| Compound | Space group | Case | Method | Result |
|---|---|---|---|---|
| tetragonal Au2KNa2 | P42/mnm | - | r²SCAN | atomic volume 26 Å^3/atom |
| Hf2SnN MAX phase | P63/mmc | spin-orbit: if heavy | the Boltzmann equation for a metal (r²SCAN, scaled by Ziman's formula, with PBEsol's spin-orbit correction) | Ziman resistivity ρe-ph at T = 77 K (r²SCAN plus SOC correction, if any) 2.84 μΩ cm |
| triclinic Ba2Nb2O12TiW | P1 | - | r²SCAN+rVV10 | atomic volume 14 Å^3/atom |
| monoclinic F42Si13 | Pm | - | HSE06 | atomic volume 20 Å^3/atom |
| orthorhombic AlLaN2 | Pna21 | - | r²SCAN, of the electrons alone, at long wavelengths | birefringence magnitude 0.140; index of refraction (n) 2.515 |
| wurtzite CGe | P63mc | temperature: 300, mass of: Ge, mass: 28.1 | Boltzmann equation in r²SCAN, with Ge's mass set to 28.1 | average lattice thermal conductivity at 300 K (BTE, r2SCAN) with the atomic mass of one element changed 328.12 W/mK; largest principal value of the r2SCAN BTE lattice thermal conductivity tensor at 300 K with the mass of one element artificially altered 340.12 W/mK; lowest directional κL at 300 K (r2SCAN, phonon BTE, mass of one element altered) 304.11 W/mK; r2SCAN-BTE phonon thermal conductivity anisotropy factor (highest/lowest direction) at 300 K after changing the atomic mass of one element 1.12; isotopically pure average lattice thermal conductivity at 300 K (r2SCAN, BTE, one element's mass changed) 421.65 W/mK; average phonon linewidth-to-frequency ratio at 300 K from the r2SCAN Boltzmann transport equation with the mass of one element modified 0.15 % |
| tetragonal AuGeTe3Tl | I422 | - | HSE06 | computed Eg^dir 1.11 eV; computed Eg (with SOC) 0.92 eV |
| cubic Fe3Ir | Fm-3m | - | phonons alone in PBEsol, with the spins held in order, at 300 K | phonon-limited electron mean free path at 300 K 8.2 nm; ρph(300 K) 18.13 μΩ cm |